Computed values

Al3GaN4 in Cm, monoclinic by SCAN -> hole mass (harmonic mean over directions) 0.651 m_e